Calculated properties

bulk polar (Pca21) HfO2, stress-free by r2SCAN+rVV10 (remark: not checked against measurements) -> edge a of its 12-atom cell 5.221 Å, edge b of its 12-atom cell 5.012 Å, edge c of its 12-atom cell 5.035 Å